Compound & Theory & ΔE‡(O + H) [eV] & Barrier height for OH + H [eV] \\
\hline
Ir/Rh/Au(111) under +2% strain at 400 °C and 100 Pa & PBE & 1.62 & 0.91 \\